formula & symmetry & case & method & remark & result \\
\hline
W(110)-(2×1) with 0.5 ML of O in threefold hollow sites & - & surface W atom (bonded to O and 10 W, and to O of the adsorbate; 1.2 Å below the adsorbate-free surface's top heavy atom) beside the adsorbed product of the step H2O → OH* + H* (H2O dissociates at a bond to H), θ = 0.88 nm⁻² & r²SCAN+rVV10 & the product may have lower forms & W–O bond length 2.06 angstrom; shortest W–W bond 2.66 angstrom; d$_{max}$(W–W) 3.17 angstrom; bond length between surface W and adsorbate O 2.09 angstrom \\
amorphous Hf2Si2O5N2 & - & reaction Si-O + NH3 → Si-NH2 + H-O of one molecule with one Si-O bond, at one 1.59 Å bond picked as typical, with the attacked Si bonded to 4 O, and the leaving O to 1 Si and 1 Hf at an angle of 129° to the bond & rev-vdW-DF2 on r²SCAN+rVV10 geometries & not checked against measurements; a learned potential made the glass; other bonds change too; the search is unsure in glasses with a metal & encounter complex energy relative to the infinitely separated molecule and glass 1.44 eV \\
interfacial Zr in the Cu(111)/Al$_2$O$_3$(0001) coincidence interface (alpha polymorph of Al$_2$O$_3$, Al-terminated) & - & lowest-energy site, one solute atom per 0.72 nm², 13:4 surface unit cell match, twist angle 13.9°, Al$_2$O$_3$ strain -4.2% and -4.2% & r2SCAN meta-GGA & an idealized interface, with no sites tried inside the Al2O3 & nearest O neighbour distance from the Zr solute 2.28 angstrom; nearest Cu neighbour distance from the Zr solute 2.85 angstrom; nearest Al neighbour distance from the Zr solute 2.96 angstrom; Bader charge on the Zr solute atom 1.89 e; Zr solute Voronoi volume 14.3 Å^3 \\
alpha-Al2O3 & R-3c & Mn on Al's site, charge +1, spin 3/2, about C3 symmetry & HSE06 hybrid DFT & - & total spin population on the Al atoms 0.03 electrons; total spin population on the Mn atoms 2.94 electrons; total spin population on the O atoms 0.03 electrons \\
reaction MoH2Cp2(g) + 14 H2(g) → Mo(s) + 10 CH4(g) & - & - & optB88-vdW//rev-vdW-DF2 & this method missed its lab check, putting depositions too far uphill & electronic reaction energy ΔE$_r$ -11.78 eV; free energy of reaction, ΔG$_r$, at 200 °C and a partial pressure of 1 bar for each gas -7.28 eV; free energy of reaction, ΔG$_r$, at 300 °C and a partial pressure of 1 bar for each gas -6.81 eV; free energy of reaction, ΔG$_r$, at 400 °C and a partial pressure of 1 bar for each gas -6.29 eV \\
amorphous Ga-Zn oxide (Ga:Zn = 2:1) & - & O atom (bonded to 2 Ga and 1 Zn; 3.00 Å from the defect) at an O vacancy (charge 0; the missing O was bonded to 2 Ga and 1 Zn; nearest metals Ga at 1.5 Å, Ga at 1.5 Å, Zn at 2.3 Å, Ga at 2.9 Å and Ga at 3.3 Å) & r2SCAN meta-GGA & such values missed their lab check; a learned potential made the glass & nuclear quadrupole coupling constant C_Q of ¹⁷O 4.96 MHz; η (EFG) 0.84 \\
interstitial Ni in Si-rich a-SiN:H (13 at.% H) & - & defect charge 0, ensemble average over cells & r2SCAN meta-GGA & the glass is a bond-switching model & saddle-point net spin moment for migration 0.0 Bohr magnetons; nearest-neighbour distance of Ni at the migration saddle point 1.72 angstrom; distortion energy of the amorphous matrix at the saddle point for migration 0.96 eV \\
clean GaAs(110) surface & - & etch step *Ga + *AsH2 + HCl(g) → *Ga-Cl + AsH3(g) (HCl turning AsH2 into AsH3; once the site has reacted with 2 HCl), 1.35 nm² supercell & rev-vdW-DF2//r²SCAN+rVV10 & not checked against measurements; a lower path may exist & reaction barrier measured from the adsorbed initial state 0.65 eV; TS energy relative to isolated reactants 0.18 eV; activation energy of the reverse reaction starting from the adsorbed products 0.38 eV \\
Si-rich hydrogenated amorphous silicon nitride (a-SiN:H, 13 at.% H, Si$_{52}$N$_{56}$H$_{16}$ supercell) & - & one He atom, at one cell's bottleneck, in a ring of 6 Si and 4 N atoms, centred 1.85 Å from the nearest atom of the undisturbed glass, closest contact He to N 2.12 Å & r²SCAN+rVV10 & the glass is a bond-switching model & hopping distance for the barrier crossing 6.1 angstrom; largest net host-atom displacement for the hop across the barrier 0.1 angstrom; energy barrier for that single jump from its higher-energy side at coarser settings 0.60 eV; activation energy for that single hop out of the deeper well (coarser computational settings) 0.80 eV \\
AlN(10-10), with one OH on each top Al and one H on each top N & - & gain peak (mostly the antisymmetric deformation of CH3 bonded to Si) in the infrared difference spectrum (after less before, reacting groups only, field normal to the surface, 20 cm-1 line width) of the step O-H* + SiMe3(NMe2) → O-SiMe3* + HNMe2, 0.9 nm² cell & r²SCAN+rVV10 & not checked against measurements; the product may have lower forms & IR intensity increase ΔI per cell, as one line of the same peak height 4.5 km/mol \\
amorphous In-Ga mixed oxide with a molar In-to-Ga ratio of 3:1 & - & In atom (bonded to 5 O; to 7 O without the defect; 2.69 Å from the defect) at an O vacancy (charge +2; the missing O was bonded to 4 In; nearest metals In at 2.2 Å, In at 2.4 Å, In at 2.7 Å, In at 2.7 Å and In at 3.3 Å) & LAK on r²SCAN geometries & such values missed their lab check, which had only other elements; a learned potential made the glass; includes a lasting rearrangement of the glass & nuclear quadrupole interaction constant C_Q(¹¹⁵In) 150 MHz \\
hydroxylated anatase TiO$_2$(001) surface (4.7 terminal OH/nm²) & - & surface Ti atom (bonded to 5 O, and to N of the adsorbate; 1.4 Å below the adsorbate-free surface's top heavy atom) beside intact adsorbed HfCp(NMe2)3, θ = 0.78 nm⁻² & r²SCAN on r²SCAN+rVV10 geometries & the real surface's full reconstruction is left out; at best metastable, as a reacted form is lower; less sure, as electrons probably drifted into a level that the hole pulls down & Bader charge of Ti with the core hole (hole charge included) 2.08 e \\
4H-SiC & - & aluminum incorporated on the silicon sublattice complexed with magnesium incorporated on the silicon sublattice (Al$_{Si}$–Mg$_{Si}$), 4H polytype, charge -1, spin 1, on the hexagonal site of Si and the quasi-cubic site of Si, about Cs symmetry, nucleus: Si with 4 C at 1.85 to 1.89 Å, 3.84 Å from the atom with the most spin, mean of 2 alike & r²SCAN on HSE06 geometries & - & net spin within the atom's Voronoi cell 0.002 electrons \\
monoclinic ZrO$_2$ & P2$_1$/c, monoclinic & osmium incorporated on the zirconium sublattice (Os$_{Zr}$), charge -1, spin 1/2, about C1 symmetry, nucleus: Zr with 7 O at 2.04 to 2.29 Å, 3.34 Å from the atom with the most spin & r²SCAN on HSE06 geometries & not checked against measurements & ⁹¹Zr nuclear quadrupole coupling constant (NQCC) -25.6 MHz \\
RuSi & Pm-3m, cubic & titanium incorporated on the ruthenium sublattice (Ti$_{Ru}$) & PBEsol on r²SCAN geometries & - & Ti site moment, m(Ti) 0 Bohr magnetons \\
diamond cubic Si & Fd-3m & As on Si's site next to S on Si's site, charge 0, spin 1/2, about Cs symmetry, nucleus: Si with 4 Si at 2.36 to 2.37 Å, 5.87 Å from the atom with the most spin, mean of 2 alike & r²SCAN on HSE06 geometries & the cell is far too small for this state & net spin within the atom's Voronoi cell 0.010 electrons \\